Within PBEsol, a 2D form of GeSb2Se2Te2 (uniaxially strained by +1.5% along a shortest lattice vector) (remark: doubtful) is found to have an electron affinity (EA) of 5.11 eV.